r2SCAN+rVV10 predicts that tricarbonyl(trimethylenemethane)ruthenium adsorbed on a full inhibitor layer of acetylacetone (enol) (bound by Hacac → C5H7O2* + ½ H2; 2.7 per nm²), less one molecule per cell, on bare cobalt(0001) (1.47 nm² periodic slab model) (remark: the inhibitors move aside, over an unknown barrier) has a closest approach of the molecule's C to any surface Co atom of 1.95 Å, a h(Ru) of the precursor above the uppermost heavy atom of the unperturbed layer of -0.9 Å and a Bader net charge of the adsorbate of -1.70 e.